AgAl2CuO4 in No. 187, -1.2% biaxial strain in the (0001) plane by PBEsol -> energy relative to the unstrained cell 3.769 meV/atom, mean in-plane stress, positive in tension -4.568 GPa
PbSbO2F in P21/m by SevenNet-0 (machine-learned potential) -> volume 19.5 Å³ per atom